Calculated properties

Crystal & Functional & d(C_ads–Cu_surf), shortest [angstrom] & Longest C–H bond in the adsorbed species [angstrom] & Maximum C-C bond length within the adsorbate [angstrom] \\
\hline
CH3CHCH adsorbed on Cu(111) & rev-vdW-DF2 & 1.99 & 1.12 & 1.50 \\